Computed values

amorphous Al2O3 surface with OH at an areal density of 7.2 nm⁻², surface Al atom (bonded to 4 O, and to N of the adsorbate; 1.7 Å below the adsorbate-free surface's top heavy atom) beside intact adsorbed Mo(NtBu)2(NMe2)2, adsorbed at a surface density of 0.45 × 10¹⁴ per cm²
functional: HSE06 ΔSCF on r2SCAN+rVV10 geometries
remark: its lab check passed, but had no case like this; one small patch, and a learned potential made the glass; the surface is metastable, as it has a lower form; at best metastable, as a reacted form is lower; a bond of the surface opens
Al 2p3/2 chemical shift referenced to the substrate's own Al 2p3/2 line: 0.39 eV

AlN(0001) slab with three F adatoms per four first-layer Al atoms, surface Al atom (bonded to 3 N; 2.0 Å below the adsorbate-free surface's top heavy atom) beside intact adsorbed SiH2Cl2, adsorbed at a surface density of 1.00 × 10¹⁴ per cm²
functional: HSE06 ΔSCF on r2SCAN+rVV10 geometries
remark: its lab check passed, but had no case like this; the slab has an unscreened polarization field; the slab's own field lowers the top's lines by roughly 0.55 eV against the substrate's; at best metastable, as a reacted form is lower; a bond of the surface opens
Al 2p3/2 chemical shift referenced to the substrate's own Al 2p3/2 line: 0.75 eV

β-Si3N4(0001) surface with 6.0 F and 6.0 NH per nm², Al atom (bonded to 2 C and Cl, and to F of the surface) of intact adsorbed AlMe2Cl, adsorbed at a surface density of 0.67 × 10¹⁴ per cm²
functional: HSE06 ΔSCF on r2SCAN+rVV10 geometries
remark: not checked against measurements
Al 2p3/2 core-electron binding energy shift (ΔCEBE) relative to Al attached to 2 C and Cl in an isolated (CH3)2AlCl molecule: -1.40 eV